Task: estimate the DFT-HSE06 result for an orthorhombic Cs1 Ga1 H4(100) slab (Pnma, no. 62) (14.8 Å thick film).
Answer: ionisation energy 6.79 eV

Q: What does DFT-PBEsol give for Ge incorporated on the Pt sublattice (next to 10 Pt and 2 V) in tetragonal Pt8 V1 (I4/mmm, no. 139) (on 1 of 24 sublattice sites)?
A: The a is 8.267 Å, the lattice parameter c is 3.880 Å, the average bond length at the dopant site (12 nearest neighbors) is 2.732 Å and the volumetric strain based on volume per atom is 0.093 %.

Q: What does DFT-HSE06 give for Cd on a lattice site (site 1 of 2) in tetragonal Ge (P43212, no. 96) (on 1 of 48 sublattice sites)?
A: The substitutional energy is 1.72 eV.

Task: estimate the DFT-r2SCAN result for SrB2PbO6 (R-3).
Answer: calculated largest energy gap near the Fermi level 3.397 eV and calculated energy gap between occupied and unoccupied states 2.532 eV